Simulation summary

Compound  Symmetry  Case  Method  Remark  Result
alpha-quartz SiO2  P3221  Mg on Si's site next to S on O's site, in its lowest form at each charge  DD-r2SCAN  the supercell may bias an open shell's anisotropy; not checked against measurements  lowest principal value of the elastic dipole (positive if it expands the crystal) (charge -1, Fermi level at the valence band top) 1.3 eV; middle principal value of the elastic dipole (positive if it expands the crystal) (charge -1, Fermi level at the valence band top) 3.3 eV; highest principal value of the elastic dipole (positive if it expands the crystal) (charge -1, Fermi level at the valence band top) 13.7 eV
monoclinic hafnium oxide  -  calcium–hydrogen complex (Ca<sub>Hf</sub>–H<sub>i</sub>), defect charge 0, electron spin 1/2, point symmetry ~C1  HSE06  this charge is never the stable one  net spin on all the Ca atoms 0.01 electrons; net spin on all the H atoms 0.00 electrons; net spin on all the Hf atoms -0.03 electrons; net spin on all the O atoms 1.03 electrons
H-covered AlN(000-1) surface  -  reaction Mg(C5H5)2(g) + H* → MgC5H5* + C5H6(g) (exchange with a surface group; the molecule's C atom bonds to the surface group's H atom, and the rest of the molecule stays on the surface) at a surface N atom, θ_H = 0.75 ML, cell area 1.00 nm²  r2SCAN+rVV10  not checked against measurements; crowded by its periodic images  activation barrier (from the adsorbed state) 1.42 eV; transition-state energy (relative to the separated reactants) 0.45 eV; reverse barrier (from the adsorbed products) 1.04 eV
the aqueous reaction NH2OH + GeH(GeH3)3 → Ge(GeH3)3(ONH2) + H2  -  undissociated molecules at 1 mol/L in pure water, no explicit solvent  ωB97M-V/C-PCM//B3LYP-D4  checked against only a few measurements  Gibbs energy of reaction at 25 °C 12.9 kJ/mol
reaction Si2H6* → 2 SiH3* on Si-terminated tetragonal MoSi2(112) precovered with 4.0 N(CH3)2 per nm²  -  A = 1.24 nm²  harmonic transition-state theory on RPBE//rev-vdW-DF2  an adsorbed state may be short-lived; the barrier may be too high, as the path starts above the reactants' lowest state  log10 of the backward rate constant in s⁻¹ (300 °C, per site at unit coverages) -3.4
Ba/W co-substituted Pca2₁ Hf<sub>0.5</sub>Zr<sub>0.5</sub>O<sub>2</sub> (Ba on 6.25% of cation sites, W on 6.25% of cation sites)  -  σ = 0, one Hf<sub>14</sub>Zr<sub>14</sub>Ba<sub>2</sub>W<sub>2</sub>O<sub>64</sub> SQS supercell, coherent polarization reversal with polar/spacer layer exchange  PBEsol  not checked against measurements  switching barrier 21.0 meV per formula unit; energy of the reversed state relative to the start, with the dopants left in place -9.5 meV per formula unit; spontaneous polarization (half the charge switched along c) 51.2 μC/cm²
gaseous Cr(CO)4(PMe3)  -  name: tetracarbonyl(trimethylphosphine)chromium  binary-encounter-Bethe (BEB) theory on Hartree-Fock orbitals with an ωB97M-V threshold  not checked against measurements; its ionization threshold is unsure  electron-impact ionization rate coefficient (Maxwellian electrons, kT = 2 eV) 8.3e-16 m³/s; electron-impact ionization rate coefficient (Maxwellian electrons, kT = 3 eV) 5e-15 m³/s; electron-impact ionization rate coefficient (Maxwellian electrons, kT = 5 eV) 2.9e-14 m³/s; electron-impact ionization rate coefficient (Maxwellian electrons, kT = 10 eV) 1.5e-13 m³/s
adsorbate layer of AlF on Ni<sub>2</sub>Al<sub>3</sub>(10-11) with Al termination  -  A = 1.21 nm²  RPBE//rev-vdW-DF2  not checked against measurements  mean adsorption energy per adsorbate (negative if bound) (0.8 per nm²) -1.98 eV; mean adsorption energy per adsorbate (negative if bound) (8.3 per nm²) -1.70 eV; mean adsorption energy per adsorbate (negative if bound) (10.8 per nm²) -1.60 eV; mean adsorption energy per adsorbate (negative if bound) (11.6 per nm²) -1.55 eV; mean adsorption energy per adsorbate (negative if bound) (12.4 per nm²) -1.47 eV